{"compound": "an intermediate of the gas-phase ligand exchange WBr5 + AlH(CH3)2 → WHBr4 + Al(CH3)2Br", "system": "doublet, with both the old and the new bonds, off the path", "method": "ωB97X-V", "W–Al bond length (additional bond between the reactants) [Å]": 3.26, "Mayer bond order of the additional W–Al bond between the two reactants": 0.13, "q_Hirshfeld (first reactant fragment) [e]": -0.03, "net spin population (α − β) on the first reactant moiety": 1.00}